compound & case & theory & remark & most stable charge state from VBM to CBM of ML MoS₂ [e] \\
\hline
an O dangling bond (backed by two Al) with added H near the interface of amorphous Al2O3 on monolayer MoS2 & 1.3 Å into the amorphous Al2O3 from interface 1 & HSE06+D3(BJ) & one site in one model; shallow levels aren't counted; a lower structure may be missing & 0.00 \\
S at the O site near the interface of a-SiO₂ on ML MoS₂ & interface 2, depth 7.0 Å into a-SiO₂, 2 silicon neighbors & HSE06+D3(BJ) & one site in one model; shallow levels aren't counted & 0.00 \\